DFT results

Calculations on the hafnium zirconium phosphide HfZr3P4 (P-3m1) (P-3m1 order with 20% unlike pairs) with PET-OMAD-S (machine-learned potential) yield a polycrystalline shear modulus in the Voigt-Reuss-Hill approximation of 73.50 GPa, a Hill Young's modulus EH of 187.4 GPa, a Γ-point frequency of the computational cell's topmost phonon branch of 388.1 1/cm, a relative energy vs. P3m1 ordering of -0.136 meV/atom, a Poisson's ratio from the Hill-averaged bulk and shear moduli of 0.275 and a polycrystalline longitudinal sound velocity of 5.966 km s⁻¹.